[r2SCAN+U] La2FePdO6 in C2/m: elastic constant (C44) = 44.3 GPa, elastic constant (C55) = 75.3 GPa, elastic constant (C66) = 43.0 GPa, elastic constant (C15) = -29.5 GPa, elastic constant (C25) = -24.5 GPa, elastic constant (C35) = -15.8 GPa
[r2SCAN+rVV10] Sn2 Sr1 Te3 in No. 164: elastic constant (C11) = 74.4 GPa, elastic constant (C12) = 18.5 GPa, elastic constant (C13) = 32.8 GPa, elastic constant (C33) = 65.9 GPa, elastic constant (C44) = 41.3 GPa, elastic constant (C14) = 18.3 GPa
[r2SCAN+U] BiMg2CrO6 in Cmcm: elastic constant (C44) = 25.4 GPa, elastic constant (C55) = 18.9 GPa, elastic constant (C66) = 23.7 GPa
[DFT (r2SCAN)] La2NiPt3Ga4 in P-4m2 (remark: elastically unstable): elastic constant (C11) = 163 GPa, elastic constant (C12) = 89.9 GPa, elastic constant (C13) = 114 GPa, elastic constant (C33) = 151 GPa, elastic constant (C44) = 14.9 GPa, elastic constant (C66) = -4.0 GPa
[DFT (r2SCAN)] Ni1 Si4 Zr4 in No. 12: elastic constant (C44) = 131 GPa, elastic constant (C55) = 96.2 GPa, elastic constant (C66) = 99.6 GPa, elastic constant (C15) = -5.1 GPa, elastic constant (C25) = -1.2 GPa, elastic constant (C35) = 13.6 GPa
[r2SCAN+rVV10] CH6CaN2O10Re2 in P-1: elastic constant (C24) = 3.1 GPa, elastic constant (C25) = 0.9 GPa, elastic constant (C26) = 1.8 GPa, elastic constant (C34) = 17.7 GPa, elastic constant (C35) = 6.6 GPa, elastic constant (C36) = 1.4 GPa
[DFT (r2SCAN)] B4 Er1 W1 in No. 55: elastic constant (C11) = 514 GPa, elastic constant (C12) = 97.3 GPa, elastic constant (C13) = 105 GPa, elastic constant (C22) = 510 GPa, elastic constant (C23) = 115 GPa, elastic constant (C33) = 455 GPa
[r2SCAN+rVV10] Ge1 Pt1 S3 in No. 12: elastic constant (C11) = 36.8 GPa, elastic constant (C12) = 9.9 GPa, elastic constant (C13) = 11.6 GPa, elastic constant (C22) = 184 GPa, elastic constant (C23) = 21.2 GPa, elastic constant (C33) = 38.2 GPa
[DFT (r2SCAN)] YSbO3 in R3m: elastic constant (C11) = 151 GPa, elastic constant (C12) = 93.5 GPa, elastic constant (C13) = 43.5 GPa, elastic constant (C33) = 66.0 GPa, elastic constant (C44) = 19.8 GPa, elastic constant (C14) = 1.9 GPa
[DFT (r2SCAN)] Mn1 Pd3 Zn4 in No. 123 (remark: elastically unstable): elastic constant (C11) = 132 GPa, elastic constant (C12) = 148 GPa, elastic constant (C13) = 120 GPa, elastic constant (C33) = 166 GPa, elastic constant (C44) = 86.7 GPa, elastic constant (C66) = 87.0 GPa
[DFT (r2SCAN)] Al1 C2 V4 Zn1 in No. 187: elastic constant (C11) = 347 GPa, elastic constant (C12) = 79.7 GPa, elastic constant (C13) = 109 GPa, elastic constant (C33) = 305 GPa, elastic constant (C44) = 114 GPa
[DFT (r2SCAN)] As1 Ca1 N1 in No. 11: elastic constant (C46) = 1.2 GPa
[DFT (r2SCAN)] Ag5 F8 Sc1 in No. 82: elastic constant (C11) = 92.3 GPa, elastic constant (C12) = 72.3 GPa, elastic constant (C13) = 74.8 GPa, elastic constant (C33) = 118 GPa, elastic constant (C44) = 4.3 GPa, elastic constant (C66) = 8.1 GPa
[DFT (r2SCAN)] Ga5 Ni2 Ti4 in No. 10: elastic constant (C44) = 83.3 GPa, elastic constant (C55) = 75.5 GPa, elastic constant (C66) = 89.3 GPa, elastic constant (C15) = -7.6 GPa, elastic constant (C25) = 5.4 GPa, elastic constant (C35) = -0.4 GPa
[DFT (r2SCAN)] Ru2 Sn1 Zr1 in No. 123: elastic constant (C11) = 316 GPa, elastic constant (C12) = 145 GPa, elastic constant (C13) = 148 GPa, elastic constant (C33) = 325 GPa, elastic constant (C44) = 102 GPa, elastic constant (C66) = 129 GPa
[DFT (r2SCAN)] Nb1 O5 Te1 in No. 1: elastic constant (C45) = 23.4 GPa, elastic constant (C46) = -32.4 GPa, elastic constant (C56) = -19.2 GPa